First-principles data

Cu(110) with one Cu atom 3.7 Å below the surface replaced by H, H in a side position in the vacancy, including vacancy formation by BEEF-vdW on rescaled rev-vdW-DF2 geometries (remark: the same calculation in rev-vdW-DF2 missed its lab check on pure metals) → substitution energy (H taken from gaseous ½ H2, Cu returned to solid Cu) 1.40 eV